compound; space group; system; functional; remark; result
corundum (Al₂O₃); -; Ta at the Al position (Ta(Al)), net spin 2 μB at charge 0 and 3 μB at charge -1; HSE06 hybrid DFT; such values missed their lab check; "ΔE_rel at q = 0, initial geometry q = -1 1.10 eV; Huang-Rhys parameter for charge state 0, from the relaxed geometry of charge state -1 13; effective vibrational energy ħΩ of the charge 0 state along the 0/-1 configuration coordinate 73 meV; ΔE_rel at q = -1, initial geometry q = 0 1.10 eV; Huang-Rhys parameter for charge state -1, from the relaxed geometry of charge state 0 14; effective vibrational energy ħΩ of the charge -1 state along the 0/-1 configuration coordinate 72 meV"
amorphous indium zinc oxide with an atomic In:Zn ratio of 1:5; -; Zn atom (bonded to 4 O at 1.96 to 2.07 Å), defect-free, quenched sample 3; r²SCAN with semicore states; "such values missed their lab check; a learned potential made the glass"; zinc-67 quadrupolar coupling C_Q 28.6 MHz
solid Zn4(C5H9O2)4(Et)4 (C5H9O2 has SMILES [O-]CC1CCCO1); -; molecular crystal, space group I41/a, 2 formula units per primitive cell; rev-vdW-DF2; -; "Zn-C bond length (avg.) 1.969 Å; Zn-O bond length (avg.) 2.115 Å; shortest intermolecular H···H distance 2.06 Å; shortest intermolecular C···H distance 2.81 Å; shortest intermolecular C···C distance 3.75 Å"
cubic diamond (C); -; Mg-S pair (Mg(C)–S(C)), charge -1, spin 1/2, about Cs symmetry, nucleus: C with 3 C at 1.52 to 1.54 Å and 1 S at 1.71 Å, 1.71 Å from the atom with the most spin, mean of 2 alike; r²SCAN on HSE06 geometries; "this charge is never the stable one; probably depends on the cell's size"; net unpaired spin inside the atomic Voronoi polyhedron 0.017 electrons
amorphous In-Ga-Zn oxide (In:Ga:Zn = 1:2:1); -; "Zn atom (bonded to 6 O; to 5 O without the defect; 2.33 Å from the defect) at interstitial H (charge -1; as a hydroxyl; nearest metals Zn at 2.3 Å, Zn at 2.4 Å, Zn at 2.6 Å, Ga at 2.8 Å and Ga at 3.5 Å)"; r2SCAN meta-GGA; "not checked against measurements; a learned potential made the glass; metals trap two of the electrons, and in HSE06 such forms are almost never as stable as charge +1; includes a lasting rearrangement of the glass; without the cell's charged background, about 0.2 eV higher per unit of positive charge; with the core hole its sign may differ"; "Zn 1s binding energy shift in the initial-state approximation, relative to the Zn mean in the pristine film -0.34 eV; initial-state Zn 1s core-level shift (CLS) from the same atom's binding energy in the pristine structure -0.75 eV"
alpha-SnO; P4/nmm; In on Sn's site next to a vacancy of O, charge -1, atom: O with 3 Sn at 2.17 to 2.19 Å and 1 In at 2.38 Å, 2.4 Å from the defect; r2SCAN meta-GGA; the vacancy's electrons may be shared out unevenly; "ground-state Bader charge of O -1.31 e; change in O Bader charge relative to the perfect crystal 0.01 e"
alpha-quartz GeO₂; -; interstitial Ar atom (Arᵢ); DD-RSH-CAM; "the carriers may be the host's own; a lower state may be missing; the guest may have taken a host atom's site; the host's gap may be too wide; this method missed its lab check"; "transition level (2+/0) above E_v 2.71 eV; transition level (2+/0) below E_c 5.67 eV"
non-crystalline In–Ga–Zn oxide with [In]:[Ga]:[Zn] = 2:1:3; -; "Zn atom (bonded to 4 O; 3.75 Å from the defect) at an O vacancy (charge 0; the missing O was bonded to 2 In and 2 Zn; nearest metals In at 1.3 Å, Zn at 2.1 Å, In at 2.4 Å, Zn at 3.1 Å and Zn at 3.1 Å)"; r2SCAN meta-GGA; "such values missed their lab check; a learned potential made the glass"; "zinc-67 quadrupolar coupling C_Q -25.4 MHz; electric field gradient asymmetry parameter 0.34"
polar orthorhombic (Pca21) Hf0.5Zr0.5O2 with Zn on 6.25% of the cation sites and W on 6.25% of the cation sites; -; stress-free, one quasi-random Hf14Zr14Zn2W2O64 cell; r²SCAN+rVV10; -; "average Born effective charge of Zn 2.59 e; average Born effective charge of Hf 5.28 e; average Born effective charge of Zr 5.35 e; average Born effective charge of W 6.67 e; average Born effective charge of O -2.62 e"
SiHF* → SiH* + F* step on ZrSi₂(021) with Si termination and axes c < a < b; -; -; rev-vdW-DF2; not checked against measurements; energy of reaction with all species adsorbed separately -0.37 eV
initially clean asymmetric-dimer Si(100)-p(2×2) with Br added to a coverage of 5.1 × 10¹⁴ atoms/cm²; -; recoil ejection of Br from the surface, kick along the outward normal to the Br atom, which has 1 Br-Si bond to the surface and is outermost, 1.18 nm² cell at 0 K; PBEsol on r²SCAN geometries; the same calculation in r2SCAN missed its lab check on differences between elements' cohesive energies; energy to remove a neutral Br atom to infinity without relaxation 3.76 eV
ordered Hf₀.₅Zr₀.₅O₂; Cmmm, orthorhombic; interstitial Mn atom (Mnᵢ), in the growth that favours it most, with chemical potentials relative to the elements of 0 eV for Mn; r²SCAN with HSE06 band edges; "a lower state may be missing; not checked against measurements"; "formation energy in the -3 charge state with the Fermi level at the valence band maximum 17.41 eV; formation energy with the Fermi level at midgap 0.02 eV"
SiCl₄ adsorbed on (112)-oriented, Si-terminated tetragonal MoSi₂ after prior adsorption of 14.5 F atoms/nm²; -; 1.24 nm² cell; rev-vdW-DF2; "this method missed its lab check on clean surfaces; the surface itself rearranges; the layer has a lower arrangement that the search missed; may include a further rebuilding of the surface"; "adsorption energy E_ads (negative = bound) -0.40 eV; ΔE_ads relative to the clean surface (positive = weaker adsorption) 0.01 eV"
orthorhombic Al₃Ni intermetallic; Pnma, orthorhombic; N-vacancy pair (Nᵢ–V(Ni)); r2SCAN meta-GGA; -; "Ω_rel (supercell size: 192 sites) 4.9 Å3; d_min(defect–Al) 1.83 Å; separation between the N defect and the vacancy center 2.22 Å"
anatase TiO₂; -; Sc at the Ti position (Sc(Ti)), charge 0, spin 1/2, about C2v symmetry, nucleus: Sc with 6 O at 2.03 to 2.24 Å, part of the defect, 2.24 Å from the atom with the most spin; PBEsol on HSE06 geometries; "transition-metal guests' couplings missed their lab check; a lower, rearranged state exists"; "⁴⁵Sc isotropic hfc constant -7.91 MHz; (A_∥ − a_iso)/2 for the ⁴⁵Sc nucleus -0.19 MHz"
H_i near the Al₂O₃/InAs(001) interface with In termination; -; 1.0 Å into the InAs from interface 2, the lower cation-terminated (001) face of InAs against Al2O3, bonded to 1 O at charge +1, bonded to 1 In at charge -1; HSE06 hybrid DFT; one site in one model; "total spin moment in charge state +1 0.00 Bohr magnetons; nearest-neighbour distance of the H atom (H–O), q = +1 0.963 Å; IAO atomic charge of H for the defect in charge state +1 0.35 e"
a free-standing (100) film of 6 cation layers cut from polar orthorhombic (Pca21) ZrO2; -; polar axis c, 1×2 cell, bare, doped with 1 Nb for Zr and 1 N for O per 51 Å² cell, dopants in the middle layers; LDA on r²SCAN+rVV10 geometries; "not checked against measurements; the doped film is only metastable"; "Nb dopant solution energy vs. monoclinic NbON taken in and monoclinic ZrO₂ expelled 0.660 eV per Nb; absolute value of the change in the vacuum potential jump on dopant incorporation 0.07 eV"
Ge–Si bond oxidation in GeH(SiH₃)(OH)-SiH₃ (SiGe model cluster) by aqueous ClO⁻; -; 3 further explicit waters, etchant at 1 mol/L, multistep oxidation; ωB97M-V/SMD//B3LYP-D4; this method missed its lab check; "free energy of the pre-reaction complex with respect to the isolated reactants at 25 °C 21.6 kJ/mol; Gibbs free energy of the first transition state (Si-O bond formation) relative to the separated reactants at 25 °C 39.9 kJ/mol; Gibbs energy of the uncleaved intermediate referenced to infinitely separated reactants at 25 °C 32.2 kJ/mol; Gibbs energy of the second transition state relative to the separated reactants (Ge-O forms, Ge-Si breaks and O-Cl breaks, 25 °C) 44.9 kJ/mol; ΔG of the product complex vs. separated reactants (25 °C) -410.1 kJ/mol"
antipolar orthorhombic (Pbca) HfO2 with Er on 6.25% of the cation sites and compensating vacancies on 1.56% of the O sites; -; clamped to the polar phase's (111) plane at -2% biaxial strain, in its own lowest orientation, one quasi-random Hf30Er2O63 cell; r²SCAN+rVV10; not checked against measurements; "shortest pseudocubic lattice parameter 4.992 Å; intermediate pseudocubic lattice constant 5.034 Å; longest cell edge in the pseudocubic setting 5.185 Å"
amorphous gallium zinc oxide with an atomic Ga:Zn ratio of 2:1; -; "O atom (bonded to 2 Ga and 1 Zn; 2.81 Å from the defect) at an O vacancy holding one H (charge -1; as H on metal; the missing O was bonded to 2 Ga and 1 Zn; nearest metals Ga at 1.7 Å, Zn at 2.0 Å, Ga at 2.5 Å, Zn at 3.0 Å and Ga at 3.1 Å)"; LAK on r²SCAN geometries; "such values missed their lab check; a learned potential made the glass; metals trap two of the electrons"; C_Q(¹⁷O) 4.86 MHz
aqueous conversion of [Cr(NO3)(OH)(H2O)4]⁺ (octahedral, quartet, ligand bound by 1 O) to [Cr(NO3)(OH)(H2O)3]⁺ (octahedral, quartet, ligand bound by 2 O); -; "balanced by liquid water; ligand, in any protonation state: nitrate"; PBE0-D3(BJ)/SMD//B3LYP-D4 with no outer waters; "not checked against measurements; a structure keeps a stray imaginary mode"; standard Gibbs energy difference (products − reactants) at 25 °C 13.8 kJ/mol
the aqueous cleavage of the Ta-O bond of TaO(OH)2-OTaO(OH)2 (a cluster model of Ta2O5) by Cl⁻; -; 3 further explicit waters, etchant at 1 mol/L, an alternative to the lowest path found, a path on which the metal first binds the new group; LC-ωPBE-D3(BJ)/SMD//B3LYP-D4; "this method missed its lab check; the metal has fewer neighbors than in many solids, so may react far more easily than its film; the metal may hold too few waters; ωB97M-V's barriers on metals are below measured ones; forms with a further bridge, which can be much lower, were left out"; largest free energy barrier at 25 °C measured from the reactants or any preceding minimum 68.8 kJ/mol
regular Ge-Ge bond with added NH near the interface of nitrided GeO2 on Ge(001); -; 1.1 Å into the Ge from interface 2; r2SCAN meta-GGA; "one site in one model; one charge is only metastable; a lower structure may be missing; the defect moves or rebonds away from this site; its rebonding leaves an atom further out short of a bond; the same calculation in HSE06 missed its lab check"; +2/0 trap level above the germanium valence band edge -0.54 eV
zinc-blende CdTe; F-43m; In on Cd's site next to P on Te's site, charge 0, C3v symmetry; HSE06 at r²SCAN's lattice; -; d(P–In) at the defect (64-atom host supercell, 1 k-point) 2.519 Å